Computed values

Task: estimate the DFT-HSE06 result for B<sub>C</sub> in 4H-silicon carbide (C(k) site, total magnetization 1 μ_B (q = 0) and 0 μ_B (q = -1)) (remark: such values missed their lab check).
Answer: emission bandwidth at 0 K for electron capture by a center of charge 0 0.44 eV

Q: What does LAK on r2SCAN geometries give for an O atom (bonded to 1 In and 2 Zn; 3.37 Å from the defect) at an O vacancy (charge +2; the missing O was bonded to 1 In and 2 Zn; nearest metals In at 2.3 Å, Zn at 2.5 Å, Zn at 2.8 Å, Ga at 3.2 Å and Ga at 3.4 Å) in amorphous InGaZnO4 of low density (4.75 g/cm³) (remark: such values missed their lab check; a learned potential made the glass)?
A: The nuclear quadrupole coupling constant C_Q of ¹⁷O is 5.38 MHz.

Q: What does optB88-vdW//rev-vdW-DF2 give for bond cleavage in Ta(NH)Br<sub>4</sub>* yielding TaNBr<sub>4</sub>* + H* on ε-TaN(10-11) terminated by N atoms (remark: the same calculation in rev-vdW-DF2 missed its lab check)?
A: The activation energy from the adsorbed reactant is 1.01 eV.

Task: estimate the ωB97M-V//ωB97X-D3(BJ) result for the gas-phase dissociative electron attachment e⁻ + W(O)Me2 → WMe2 + O⁻ (remark: not checked against measurements; a ground state's spin is unsure).
Answer: 0 K thermochemical threshold energy 6.15 eV

Q: What does DFT (LDA) give for wurtzite Zn<sub>0.67</sub>Mg<sub>0.33</sub>O with tin substituted on 2.08% of cation sites and a compensating cation-vacancy concentration of 2.08% of cation sites (zero stress, one Zn<sub>30</sub>Mg<sub>16</sub>SnO<sub>48</sub> special quasirandom structure (SQS), single-domain) (remark: not checked against measurements; linear only in small strains)?
A: The C11 is 202 GPa, the C12 is 124 GPa, the C13 is 102 GPa, the C33 is 96 GPa and the C44 is 42 GPa.

Task: estimate the optB88-vdW//r2SCAN+rVV10 result for the reaction O-H* + Hf(OtBu)4 → O-Hf(OtBu)3* + tBuOH (Hf(OtBu)4 = tetrakis(tert-butoxo)hafnium) at a full inhibitor layer of bis(dimethylamino)dimethylsilane (bound by SiMe2(NMe2)2 + H* → SiC4H12N* + C2H7N; 1.7 per nm²), less one molecule per cell, on a-HfO<sub>2</sub> with a surface OH coverage of 6.7 per nm² (lateral cell area: 1.19 nm²) (remark: not checked against measurements; crowded by its periodic images; one patch of a glass that a learned potential made).
Answer: surface reaction barrier starting from the adsorbed state 0.56 eV

Task: estimate the HSE06 on r2SCAN geometries result for an O atom (bonded to 4 In; 3.35 Å from the defect) at an O vacancy holding one H (charge +1; as H on metal; the missing O was bonded to 3 In; nearest metals In at 2.1 Å, In at 2.2 Å, In at 2.3 Å, In at 3.5 Å and In at 3.8 Å) in amorphous In-Ga-Zn-O (In:Ga:Zn = 10:1:1) (remark: such values missed their lab check; a learned potential made the glass).
Answer: nuclear quadrupole coupling constant C_Q of ¹⁷O 2.64 MHz

Task: estimate the PBEsol on HSE06 geometries result for Cr<sub>Si</sub> in diamond cubic silicon in Fd-3m (charge -1, spin 3/2, about C3v symmetry, nucleus: Si with 4 Si at 2.34 to 2.36 Å, 5.86 Å from the atom with the most spin, mean of 3 alike).
Answer: Voronoi atomic spin population ρ 0.003 electrons

Task: estimate the r2SCAN+rVV10//rev-vdW-DF2 result for the reaction H<sub>2</sub>O* + Cl* → HCl* + OH* on Al-terminated θ-CuAl<sub>2</sub>(001) (remark: not checked against measurements).
Answer: surface reaction energy ΔE, each adsorbate in its own cell 0.37 eV

Task: estimate the PBEsol ΔSCF on r2SCAN+rVV10 geometries result for a surface Ni atom (bonded to 6 Al and 4 Ni, and to Al of the adsorbate; 0.2 Å below the adsorbate-free surface's top heavy atom; one of 2 alike) beside intact adsorbed AlEt3 on clean NiAl(110) (adsorbed at a surface density of 1.08 × 10¹⁴ per cm²) (remark: its lab check passed, but had no case like this).
Answer: Ni 2p3/2 core-level binding energy relative to E<sub>F</sub> (calibrated against one experimental peak) 852.62 eV and XPS chemical shift of Ni 2p3/2 from the substrate component -0.25 eV

Task: estimate the r2SCAN ΔSCF on r2SCAN+rVV10 geometries result for a Cl atom (bonded to Si, and to Mo of the surface; one of 2 alike) of intact adsorbed Si(nPr)Cl3 on Mo(110) (clean surface) (adsorbed at a surface density of 0.89 × 10¹⁴ per cm²) (remark: its lab check passed, but had no case like this; at best metastable, as a reacted form is lower).
Answer: Cl 2p3/2 core-level binding energy relative to E<sub>F</sub> (calibrated against one experimental peak) 200.67 eV

Task: estimate the r2SCAN-D4/SMD//B3LYP-D4 with no outer waters result for the aqueous-phase ligand substitution step [Fe(H<sub>2</sub>O)<sub>6</sub>]²⁺ + C<sub>6</sub>H<sub>5</sub>N<sub>3</sub> ⇄ [Fe(C<sub>6</sub>H<sub>5</sub>N<sub>3</sub>)(H<sub>2</sub>O)<sub>5</sub>]²⁺ + H<sub>2</sub>O (ligand, in any protonation state: benzotriazole) (remark: the same calculation in ωB97M-V/SMD missed its lab check; the method's mean absolute error on like measurements is 8.8 log units).
Answer: decadic logarithm of the complexation constant at 25 °C 0.3

Q: What does HSE06 at r2SCAN's lattice give for the Ge<sub>Si</sub>–O<sub>i</sub> complex in low quartz (silica) (charge -2, C1 symmetry, atom: the defect's O, with 1 Si and 1 Ge as neighbours)?
A: The highest local vibrational mode (LVM) frequency with only this atom allowed to move is 745 cm-1.

Q: What does optB88-vdW//rev-vdW-DF2 give for SiClF<sub>3</sub>(ads) → SiF<sub>3</sub>(ads) + Cl(ads) on Si-terminated IrSi(011) (axes b < a < c) (remark: the same calculation in rev-vdW-DF2 missed its lab check)?
A: The activation energy from the adsorbed reactant is 0.64 eV and the E<sub>a</sub>,app (from the gas-phase reactant) is 0.25 eV.

Task: estimate the r2SCAN+rVV10 result for t-phase ZrO<sub>2</sub> (P42/nmc) with 12.5% Er (cation-site basis) and 3.12% compensating O vacancies (O-site basis) (relaxed lattice parameters and positions (zero stress), one Zr<sub>28</sub>Er<sub>4</sub>O<sub>62</sub> SQS, no configurational averaging).
Answer: ⟨Z*⟩ of Er 3.98 e, ⟨Z*⟩ of Zr 5.40 e and ⟨Z*⟩ of O -2.69 e

Q: What does r2SCAN+rVV10 give for single Ag atom on free-standing monolayer 1H-WS<sub>2</sub> with a V_WS3 vacancy complex (one W and three neighbouring S, cut from the upper face) (remark: not checked against measurements; leaving the opening costs more)?
A: The top-to-bottom penetration barrier (E<sub>b</sub>) from the as-landed adsorbed state is 0.43 eV and the E<sub>b</sub>(bottom→top) through the sheet, referenced to the landing site is 0.40 eV.

Q: What does RPBE on rescaled r2SCAN geometries give for a freestanding nanowire (growth direction [0001], diameter 0.8 nm) of Ru (ruthenium) in P6<sub>3</sub>/mmc (longitudinal transport at 300 K, 16 atoms per period) (remark: not checked against measurements)?
A: The Sharvin conductance at a Fermi-level offset of -0.2 eV is 6.76 G₀, the Sharvin conductance at a Fermi-level offset of -0.1 eV is 6.50 G₀, the Sharvin conductance at a Fermi-level offset of +0.1 eV is 3.98 G₀ and the Sharvin conductance at a Fermi-level offset of +0.2 eV is 5.29 G₀.

Task: estimate the HSE06 on r2SCAN geometries result for an O atom (bonded to 1 In, 1 Ga and 1 Zn; 2.64 Å from the defect) at interstitial H (charge -1; as H on metal; nearest metals In at 1.7 Å, Ga at 1.9 Å, Zn at 2.9 Å, Ga at 3.0 Å and Ga at 3.2 Å) in amorphous In-Ga-Zn-O (In:Ga:Zn = 3:1:2) (remark: such values missed their lab check; a learned potential made the glass; usually not the lowest form at this charge; the sign means little, as η is near 1).
Answer: nuclear quadrupole coupling constant C_Q of ¹⁷O 3.40 MHz

Task: estimate the ωB97M-V/SMD//B3LYP-D4 result for the aqueous reaction with reactants HF and Si(SiH<sub>3</sub>)<sub>3</sub>(OSiH<sub>3</sub>) and products SiF(SiH<sub>3</sub>)<sub>2</sub>(OSiH<sub>3</sub>) and SiH<sub>4</sub> (undissociated solutes at 1 mol L⁻¹ in pure water, no explicit solvent molecules) (remark: checked against only a few measurements; the continuum hydrates HF too weakly).
Answer: reaction free energy at 25 °C -131.6 kJ mol⁻¹ and ΔE<sub>elec</sub> of reaction -123.9 kJ mol⁻¹

Q: What does rev-vdW-DF2 give for atomic F adsorbed on bare WC(0001), ending in W (adsorbate surface density 1.14 × 10¹⁸ m⁻²) (remark: the same calculation in r2SCAN+rVV10 missed its lab check)?
A: The adsorption energy E<sub>ads</sub> (negative = exothermic) is -5.26 eV and the adsorption energy relative to ½ F<sub>2</sub> is -4.08 eV.

Task: estimate the DFT-r2SCAN result for an In atom (bonded to 5 O; 3.20 Å from the defect) at interstitial H (charge -1; as H on metal; nearest metals In at 1.9 Å, In at 1.9 Å, Ga at 2.8 Å, Ga at 2.9 Å and In at 3.2 Å) in amorphous In-Ga-Zn-O (In:Ga:Zn = 4:2:3) (remark: not checked against measurements; a learned potential made the glass; usually not the lowest form at this charge; without the cell's charged background, about 0.2 eV higher per unit of positive charge; with the core hole its sign may differ).
Answer: initial-state ΔBE(In 1s) vs. the In mean in the defect-free film -0.21 eV and ΔE<sub>B</sub>(In 1s, initial state) with respect to the same site in the defect-free cell -0.12 eV

Q: What does HSE06 (relaxed in HSE06) give for N on O's site in amorphous In-Zn oxide (In:Zn = 1:5) (remark: a learned potential made the glass; not checked against measurements, and a related check on crystals missed)?
A: The std. dev. of the charge-state transition level ε(+1/-1) over sites is 0.20 eV, the std. dev. of the charge-state transition level ε(+1/0) over sites is 0.32 eV, the std. dev. of the charge-state transition level ε(0/-1) over sites is 0.14 eV, the std. dev. among sites of the +1/-1 transition energy level w.r.t. the VBM is 0.22 eV, the std. dev. among sites of the +1/0 transition energy level w.r.t. the VBM is 0.34 eV and the std. dev. among sites of the 0/-1 transition energy level w.r.t. the VBM is 0.16 eV.

Task: estimate the DFT-r2SCAN result for a Zn atom (bonded to 4 O at 1.86 to 2.08 Å) in amorphous In-Zn-O with In:Zn = 1:3 (no defects, quench #4) (remark: such values missed their lab check; a learned potential made the glass).
Answer: ⁶⁷Zn quadrupole coupling constant (C_Q) -27.9 MHz and quadrupolar asymmetry parameter η<sub>Q</sub> 0.61

Q: What does detailed balance with unit sticking on optB88-vdW//rev-vdW-DF2 give for SiCl4 adsorbed on Ni/Si-terminated NiSi(111) (remark: the same calculation in rev-vdW-DF2 missed its lab check on binding energies)?
A: The log10 k<sub>des</sub>(200 °C) in s⁻¹ is 10.8, the log10 k<sub>des</sub>(300 °C) in s⁻¹ is 11.5 and the log10 k<sub>des</sub>(400 °C) in s⁻¹ is 12.0.